Simulation summary

Within ωB97M-V//ωB97X-D3(BJ), the pre-reaction complex of the gas-phase reaction MoOF4 + B(OH)(OSiH3)2 → Mo(OB(OSiH3)2)(OH)F4 (singlet; second reactant: a molecular model of boron's hydroxyl; surface modeled: silica) (remark: not checked against measurements) is found to have an enthalpy minus the summed enthalpies of the isolated reactants, all at 298 K of -59.4 kJ mol⁻¹.
the pre-reaction adduct for gas-phase formation of MoO2(OC6H5)Cl and HCl from MoO2Cl2 and C6H5OH (singlet; second reactant: a molecular model of a phenolic hydroxyl; surface modeled: an oxidised carbon mask, or a resist) was studied in PW6B95-D3(BJ)//ωB97X-D3(BJ) (remark: not checked against measurements), where its enthalpy minus the summed enthalpies of the isolated reactants, all at 298 K equals -30.2 kJ mol⁻¹.
Within ωB97M-V//ωB97X-D3(BJ), the reactant complex of the gas-phase reaction SiCl3(CH2CH2CH3) + Si(OH)(OSiH3)3 → Si(OSiH3)3(OSiCl2(CH2CH2CH3)) + HCl (singlet; second reactant: a molecular model of a lone silanol; surface modeled: silica) (remark: not checked against measurements) is found to have an enthalpy minus the summed enthalpies of the isolated reactants, all at 298 K of -25.3 kJ mol⁻¹.
the reactant complex of the gas-phase oxidative addition Ru(CO)3 + CH3OH → RuH(CH3O)(CO)3 (singlet) was studied in r2SCAN-D4//ωB97X-D3(BJ) (remark: not checked against measurements), where its enthalpy minus the summed enthalpies of the isolated reactants, all at 298 K equals -115.1 kJ mol⁻¹.
Within PBE0-D3(BJ)//ωB97X-D3(BJ), the reactant complex of the gas-phase reaction HfCp2Cl2 + SiH(NH2)3 → HfHCp2Cl + SiCl(NH2)3 (singlet; second reactant: a molecular model of a hydride on nitride; surface modeled: silicon nitride) (remark: not checked against measurements) is found to have an enthalpy minus the summed enthalpies of the isolated reactants, all at 298 K of -23.8 kJ mol⁻¹.
Within r2SCAN-D4//ωB97X-D3(BJ), the product complex of the gas-phase silylation CuCl + Si2Cl6 → Cu(SiCl3) + SiCl4 (singlet) (remark: not checked against measurements) is found to have an enthalpy minus the summed enthalpies of the isolated reactants, all at 298 K of -114.0 kJ mol⁻¹.
the product complex of the gas-phase ligand exchange Mo(N(CH3)2)4 + BH3 → MoH(N(CH3)2)3 + BH2N(CH3)2 (in the singlet electronic state) was studied in r2SCAN-D4//ωB97X-D3(BJ) (ωB97X-V for some structures) (remark: not checked against measurements), where its enthalpy minus the summed enthalpies of the isolated reactants, all at 298 K equals -145.1 kJ mol⁻¹.
Within ωB97M-V//ωB97X-D3(BJ), the reactant complex of the gas-phase protolysis HfI4 + N2H4 → Hf(NH2NH)I3 + HI (singlet) (remark: not checked against measurements) is found to have an enthalpy minus the summed enthalpies of the isolated reactants, all at 298 K of -119.7 kJ mol⁻¹.